1. Cu$_{3}$TiNb$_{3}$O$_{11}$ (No. 167): r2SCAN meta-GGA cell volume per atom 11 Å3/atom
2. Mn$_{6}$Fe$_{12}$Si$_{18}$H (No. 6), no spin: r2SCAN meta-GGA cell volume per atom 10 Å3/atom
3. ErPt2Al3 (P6/mmm): r2SCAN meta-GGA shear modulus of elasticity 78 GPa, tensile modulus 198 GPa
4. SiO$_{2}$ (No. 12): r2SCAN meta-GGA optical dielectric constant calculated with r2SCAN 2.18; vs measured: SiO2 (amorphous): electronic permittivity 2.25
5. YRhAgSi (Cmcm): GGA-PBEsol enthalpy of formation -0.8 eV atom⁻¹
6. RhNb$_{2}$O$_{6}$ (No. 136): r2SCAN meta-GGA shear modulus of elasticity 85 GPa, tensile modulus 226 GPa
7. Cu₂PtSiSe₄ (I4̄2m, No. 121), (001) slab: r2SCAN meta-GGA electron work function 5.1 eV
8. TiSn$_{7}$O$_{16}$ (No. 5): r²SCAN+rVV10 net spin moment 0.0 μ_B/atom